Simulation summary

Within r²SCAN, a neutral Ga vacancy (site 1 of 2) in Ga4Al3Sb7 (R3) (28-atom cell) is found to have a mean outward relaxation of the nearest neighbours around the defect of -0.249 Å and a largest displacement of a host atom of 0.269 Å. A neutral vacancy on the tellurium sublattice (site 2 of 3) in Pb3SeTe2 (P-1, No. 2) (24-atom cell) was studied in PBEsol, where its mean outward relaxation of the nearest neighbours around the defect equals -0.095 Å and its largest displacement of a host atom equals 0.127 Å. A neutral germanium-on-copper antisite (site 3 of 4) in Cu9Zn2Ge (P4/mmm, No. 123) (48-atom cell) was studied in r²SCAN, where its mean outward relaxation of the nearest neighbours around the defect equals 0.035 Å and its largest displacement of a host atom equals 0.075 Å. Within r²SCAN, a neutral In vacancy in AuInSb (P3m1) (27-atom cell) is found to have a mean outward relaxation of the nearest neighbours around the defect of -0.212 Å and a largest displacement of a host atom of 2.116 Å. A neutral vacancy on the nitrogen sublattice (site 1 of 2) in Zr8Al2C3N3 (P-3m1, No. 164) (48-atom cell) was studied in r²SCAN, where its mean outward relaxation of the nearest neighbours around the defect equals 0.056 Å and its largest displacement of a host atom equals 0.068 Å. Within HSE06, a neutral vacancy on the fluorine sublattice (site 1 of 3) in BaMo2F8 (Immm, No. 71) (33-atom cell) (remark: not the ground state) is found to have a mean outward relaxation of the nearest neighbours around the defect of -0.150 Å and a largest displacement of a host atom of 0.165 Å. A neutral vacancy on the indium sublattice in MgIr2In (P4/mmm, No. 123) (32-atom cell) was studied in r²SCAN, where its mean outward relaxation of the nearest neighbours around the defect equals -0.061 Å and its largest displacement of a host atom equals 0.072 Å. Within r²SCAN, a neutral vacancy on the copper sublattice in MgCu4Zn3 (P4/mmm, No. 123) (32-atom cell) is found to have a mean outward relaxation of the nearest neighbours around the defect of -0.023 Å and a largest displacement of a host atom of 0.172 Å. A neutral vacancy on the aluminum sublattice in NaAlSe2 (C2/m, No. 12) (32-atom cell) was studied in HSE06, where its mean outward relaxation of the nearest neighbours around the defect equals -0.243 Å and its largest displacement of a host atom equals 1.471 Å. Within r²SCAN, a neutral vacancy on the arsenic sublattice (site 3 of 7) in In5Ga2As7 (R3m, No. 160) (42-atom cell) is found to have a mean outward relaxation of the nearest neighbours around the defect of -0.233 Å and a largest displacement of a host atom of 0.449 Å. A neutral Cl vacancy in TmBi2O4Cl (P4/mmm) (32-atom cell) was studied in PBEsol, where its mean outward relaxation of the nearest neighbours around the defect equals 0.001 Å and its largest displacement of a host atom equals 0.032 Å. Within r²SCAN, a neutral vacancy on the tantalum sublattice (site 2 of 3) in Hf2Ta3VC6 (P3m1, No. 156) (48-atom cell) is found to have a mean outward relaxation of the nearest neighbours around the defect of 0.060 Å and a largest displacement of a host atom of 0.087 Å. Within r²SCAN+rVV10, a neutral tantalum-on-molybdenum antisite (site 2 of 2) in Ta2Mo2S3Se5 (P3m1, No. 156) (36-atom cell) is found to have a mean outward relaxation of the nearest neighbours around the defect of 0.033 Å and a largest displacement of a host atom of 0.041 Å. A neutral Ir vacancy (site 1 of 2) in MoIr6Rh (P-6m2) (24-atom cell) was studied in r²SCAN, where its mean outward relaxation of the nearest neighbours around the defect equals -0.032 Å and its largest displacement of a host atom equals 0.081 Å. Within HSE06, a neutral Te vacancy (next to 6 Pb) in SrPb2Te3 (P-3m1) (24-atom cell) is found to have a mean outward relaxation of the nearest neighbours around the defect of -0.099 Å and a largest displacement of a host atom of 0.536 Å. A neutral Ti vacancy (next to 1 Al, 1 Nb, 8 Ru and 4 Ti) in Ti3Nb2Ru6Al (Pmm2) (24-atom cell) was studied in r²SCAN, where its mean outward relaxation of the nearest neighbours around the defect equals -0.010 Å and its largest displacement of a host atom equals 0.090 Å.